DFT results

Calculations on Ta on Sn's site next to Zn on Sn's site in rutile SnO2 [P42/mnm] (charge 0, spin 1/2, about Cs symmetry, nucleus: Sn with 6 O at 2.05 to 2.08 Å, 4.8 Å from the atom with the most spin, mean of 2 alike) with PBEsol on HSE06 geometries (remark: the isotropic part lacks core polarization) yield an isotropic ¹¹⁹Sn hyperfine coupling constant A_iso of 23.2 MHz and an A_dip(¹¹⁹Sn) (A∥ = A_iso + 2A_dip) of -0.23 MHz.